{"formula": "KPtO3", "sg": "R-3", "xc": "r²SCAN", "bulk modulus B_0 [GPa]": 80}
{"formula": "AgBiSn2S4", "sg": "P2/m", "xc": "r²SCAN", "bulk modulus B_0 [GPa]": 64}